HCl/Si(100) at a coverage of 6.8 HCl per nm², starting from the clean p(2×2) buckled-dimer surface, removal of one surface atom as SiCl3(g), 1.18 nm² supercell; HSE06//r2SCAN+rVV10 (remark: not checked against measurements; a rebuilt layer, which a real surface needn't reach; an upper bound); removal energy of the most easily removed site found, with surface species providing any ligands: 2.71 eV